DFT results

- Zr₂NbAl in P4₂/mmc: r2SCAN bulk modulus K 121 GPa
- WNi in P4/nmm: r2SCAN density 15.27 g/cm3, E_coh 6.20 eV per atom, density of states at the Fermi energy 0.889 per eV per atom
- Cr4InGeC2 in P63/mmc: r2SCAN formation energy -0.01 eV per atom
- Cr₂SnBi₄ in P2₁/m: r²SCAN+rVV10 maximum atomic magnetic moment μ_max 2.89 μ_B, magnetisation μ0M 0.00 T, Fermi-level spin polarization magnitude 13 %
- Ni₂WAl in P-1: r2SCAN decomposition energy ΔEd (compound minus competing phases) 80 meV per atom, density of states at the Fermi energy 0.55 per eV per atom
- K₈Pb₂O₇(O₂) in P1: derived from G₀W₀@HSE06 G0W0 correction to the HSE06 band gap 1.61 eV
- Ba₂La₂NiAs₄ in Ibam: r2SCAN atomic volume 29.6 Å3/atom
- LiCoBr₂F in P2₁/m: r²SCAN+U formation energy -1.68 eV per atom